First-principles data

| formula | symmetry | system | experimental value | functional | remark | result |
|---|---|---|---|---|---|---|
| Sc3Al2N5 | R-3m | (0001)-plane biaxial strain: -1.5% | - | PET-OMat-S (machine-learned potential) | - | E_strain 7.605 meV atom⁻¹; mean biaxial stress (tension positive) -8.123 GPa |
| BaSrHf2O6 | P4/mmm | - | - | MACE-MPA-0 (machine-learned potential) | - | heat of formation -3.53 eV/atom |
| TaNbO5 | Pm | - | - | DFT-PBEsol | - | unit-cell parameter a 3.841 Å; lattice parameter b 3.855 Å; lattice parameter c 6.772 Å; density 6.096 g/cm3; ⟨dNN⟩ 1.923 Å; angle between the a and c axes of the conventional cell 106.0 ° |
| HfZrN2 | P-6m2 | (0001)-plane biaxial strain: +1.6% | - | DFT-PBEsol | doubtful | average electron speed at the Fermi level 4.711 10⁵ m/s |
| ZrI4 | P2/c | - | - | r2SCAN+D3(BJ) | - | average volume per atom 41.4 Å³/atom |
| InAlO3 | R32 | - | - | GW (G0W0@PBEsol) | - | computed minimum vertical band gap 4.269 eV |
| Mg2HgCo3O6 | P3m1 | - | - | DFT-PBE | - | heat of formation -1.25 eV/atom |
| Ba2ZrTiO6 | P4/mmm | -2.4% biaxial strain in the (100) plane | - | rigid-ion Morse (force field) | - | average volume per atom 13.3 Å³/atom |
| CuFeC2O6 | R-3 | - | - | r2SCAN+rVV10 | - | heat of formation -1.37 eV/atom |
| K2Ag2SeTe | P4mm | (001) biaxial strain, ε∥ = +2%, ε⊥ = 0 | - | DFT-PBEsol | - | lowest ω_opt(Γ) (< 0 if imaginary) 10.50 cm⁻¹ |
| MnCoS | F-43m | 1.5 GPa | - | DFT-PBEsol | - | average volume per atom 12.6 Å³/atom |
| 2H-GaAs | - | - | GaAs (cubic, F-43m): Debye temperature 344 K | r2SCAN+D3(BJ) | - | Debye temperature from elastic constants 347.6 K |
| Ba2LaNbO6 | C2/m | -3% biaxial strain in the (100) plane | - | DFT-PBEsol | - | computed minimum vertical band gap 3.270 eV |
| CsO3Cl | P21/m | - | - | DFT-PBEsol | without LO-TO splitting | highest Γ-point phonon frequency 928 cm⁻¹ |
| CaSO4 | F-43m | +2% uniaxial strain along [111], other dimensions held | - | DFT-PBE | doubtful | hole effective mass (harmonic mean over directions) 4.048 m0 |
| orthorhombic SiSe2 | - | (100) biaxial strain, ε∥ = +3%, ε⊥ = 0 | - | HSE06@PBE | - | computed minimum vertical band gap 3.046 eV |
| PbSnCSe | R3m | at 2 GPa | - | DFT-PBE | - | average volume per atom 26.4 Å³/atom |
| MoPtMn2 | F-43m | - | - | DFT-PBEsol | - | average volume per atom 13.7 Å³/atom |
| Ti2VS4Se2 | - | two-dimensional (2D) nanosheet | - | DFT (LDA) | - | computed electronic band gap 0.00 eV |
| Mg3Zn5SSe7 | Pm | (010)-plane biaxial strain: -1.5% | - | DFT-PBE | - | average electron effective mass 0.14 m0 |
| Sc2PCl | Fmmm | at 3 GPa | - | DFT (r2SCAN) | - | unit-cell parameter a 6.939 Å; lattice parameter b 7.458 Å; lattice parameter c 12.02 Å; density 3.340 g/cm3; ⟨dNN⟩ 2.592 Å |
| TiSiTe2 | Pmm2 | - | - | DFT (r2SCAN) | doubtful | average electron speed at the Fermi level 2.288 10⁵ m/s |
| CsBa2PI2 | P-6m2 | under +1.12% shear between [0001] and [11-20] | - | PBE+D3 | - | lowest ω_opt(Γ) (< 0 if imaginary) 32.21 cm⁻¹ |
| Sr2RuSnO6 | P4/mmm | - | - | hybrid DFT (HSE06) | - | net magnetization 0.20 μ_B/atom |
| zinc-blende ZnSe | - | - | - | PBEsol+D3(BJ) | - | energy difference ΔE with respect to the wurtzite phase -4.90 meV atom⁻¹ |
| VPtSe2Te2 | P2/m | - | - | DFT (LDA) | - | net magnetization 0.21 μ_B/atom |
| InGa5N6 | P3m1 | - | - | hybrid DFT (HSE06) | - | computed electronic band gap 2.14 eV |
| rutile TiO2 | P42/mnm | -1% biaxial strain in the (001) plane | unstrained TiO2 (rutile, P42/mnm): highest zone-centre phonon 826 cm⁻¹ (single crystal, B2g mode) | DFT-PBEsol | without LO-TO splitting | highest Γ-point phonon frequency 813 cm⁻¹ |
| TiGe | F-43m | - | - | DFT-PBEsol | - | computed electronic band gap 0.15 eV |
| TlBr | - | sheet | - | DFT (LDA) | - | lowest ω_opt(Γ) (< 0 if imaginary) 22.98 cm⁻¹ |
| SnMoSe4 | P-3m1 | - | - | PBE+D3(BJ) | - | unit-cell parameter a 3.506 Å; lattice parameter c 24.84 Å; density 6.663 g/cm3; ⟨dNN⟩ 2.646 Å; smallest first-neighbour distance of molybdenum 2.580 Å; largest Mo–ligand distance in the first coordination shell 2.583 Å |
| AgPt3Au2 | C2 | (001)-plane biaxial strain: +0.8% | - | DFT (r2SCAN) | - | unit-cell parameter a 4.962 Å; lattice parameter b 8.634 Å; lattice parameter c 4.835 Å; density 18.36 g/cm3; ⟨dNN⟩ 2.792 Å; smallest first-neighbour distance of silver 2.818 Å |